hexagonal FeInO3; HSE06; calculated band gap Eg 3.07 eV
C5H6Br2N2 [Cmce, #64]; HSE06; calculated band gap Eg 3.83 eV
Hf2ZrPd4As4 [Pm]; HSE06; calculated band gap Eg 0.00 eV
Ce2Rb3S6U [C2/m, #12]; HSE06; calculated band gap Eg 1.21 eV
CuRbS3Sc [Cmcm, #63]; HSE06; calculated band gap Eg 0.18 eV
Pb4VO5(BO3) [P21/c]; HSE06; calculated band gap Eg 3.99 eV
Ce3NaRb3S8 [R-3m, #166]; r2SCAN+rVV10; calculated band gap Eg 1.12 eV
BrF2RbSn [P21/m, #11]; r2SCAN+rVV10; calculated band gap Eg 3.46 eV
Cl2F2HgTl2 [I4/mmm, #139]; r2SCAN+rVV10; calculated band gap Eg 2.26 eV
Fe5O12Ti3 [P1, #1]; HSE06; calculated band gap Eg 1.68 eV
BaF8TiTl2 [P2/m, #10]; r2SCAN; calculated band gap Eg 3.14 eV
BrClNbS2 [P-1, #2]; HSE06; calculated band gap Eg 2.43 eV